Simulation summary

- TaNbPd2 (P4mm): r2SCAN crystal density 12.27 g/cc, mean NN distance 2.700 Å, lattice constant a 3.298 Å, c lattice constant 6.057 Å, mean bond length between the Nb site and its 14 nearest neighbours 2.981 Å
- MgNi5 (Cmmm): r2SCAN (remark: without LO-TO splitting) highest optical phonon frequency at Γ 359 cm⁻¹
- In2Al3As2Sb3 (R3m): PBEsol (remark: doubtful: the gap is so narrow that the bands may be inverted) direction-averaged hole mass mh (harmonic mean) 0.079 m₀
- Ba2O8IBr3 (C2): r2SCAN crystal density 4.569 g/cc, mean NN distance 1.906 Å, lattice constant a 6.450 Å, b lattice parameter 13.82 Å, c lattice constant 6.271 Å, conventional-cell β 90.53 degrees
- CaPd2AsP3 (Imm2), ε_biax = -1.2% in the (001) plane: HSE12 E_strain 3.818 meV atom⁻¹, mean in-plane normal stress in the tension-positive convention -2.673 GPa
- In4GaAs2Bi3 (R3m): PBEsol (remark: without LO-TO splitting) highest optical phonon frequency at Γ 200 cm⁻¹
- BaCd2 (P6/mmm): r2SCAN (remark: doubtful: it relaxed to a cell whose proportions differ from the given one's by over 8%) ΔHf -0.4 eV/atom
- Ta10CoIr (C2/m): r2SCAN crystal density 16.77 g/cc, mean NN distance 2.765 Å, lattice constant a 9.088 Å, b lattice parameter 9.073 Å, c lattice constant 5.444 Å, conventional-cell β 114.6 degrees